Computed values

Q: What does LDA give for Ba2PdGa2 (space group C2/m) (remark: doubtful: it includes the strain energy of another functional's geometry)?
A: The formation energy is -0.56 eV per atom.

Q: What does r2SCAN give for Zr5Ti4Ir4 (space group I4/m, #87)?
A: The formation energy is -0.71 eV per atom.

Task: estimate the BEEF-vdW result for Y5Ir4Ni (space group P4/mmm, #123) (remark: doubtful: it includes the strain energy of another functional's geometry).
Answer: formation energy -0.76 eV per atom

Task: estimate the PBEsol result for Fe2Si7GeAs3P5 (space group P1).
Answer: formation energy -0.26 eV per atom

Task: estimate the LAK result for PtNi3Ge4 (space group Pm, #6) (remark: doubtful: it includes the strain energy of another functional's geometry).
Answer: formation energy -0.21 eV per atom

Q: What does MS1 give for PbSnTeS (space group Pmmm, #47)?
A: The formation energy is -0.27 eV per atom.

Q: What does PBEsol give for Pd2NiAu3Sn6 (space group C2/m)?
A: The formation energy is -0.35 eV per atom.

Q: What does PET-MAD-S 1.6 (machine-learned potential) give for Au3Ag2In (space group Pmmn, #59)?
A: The formation energy is -0.07 eV per atom.

Q: What does HSE06 give for Al2In2BN2As3 (space group Pm) (remark: doubtful: it includes the strain energy of another functional's geometry)?
A: The formation energy is -0.19 eV per atom.

Task: estimate the LDA result for MgAg8In2 (space group C2/m, #12) (remark: doubtful: it includes the strain energy of another functional's geometry).
Answer: formation energy -0.08 eV per atom

Task: estimate the rVV10 result for a 2D slab of Hf2TiTe6 (space group R-3, #148) (1 ML).
Answer: formation energy -0.59 eV per atom

Task: estimate the HSE06 result for BaSr3Zn2 (space group P4mm, #99) (remark: doubtful: it includes the strain energy of another functional's geometry).
Answer: formation energy -0.11 eV per atom

Q: What does r2SCAN give for Rb2KNb3O9 (space group P3m1)?
A: The formation energy is -2.73 eV per atom.

Q: What does AM05 give for CsGaBiH (space group P3m1, #156) (remark: doubtful: it includes the strain energy of another functional's geometry)?
A: The formation energy is -0.34 eV per atom.

Q: What does r2SCAN give for Na2HgF4 (space group C2/m)?
A: The formation energy is -2.37 eV per atom.

Q: What does HSE06 give for LaAgS2O8 (space group P-3m1, #164)?
A: The formation energy is -1.94 eV per atom.